DFT results

GLLB-SC predicts that Ag₂I₃Cl [#2] has a theoretical band gap in GLLB-SC of 1.92 eV.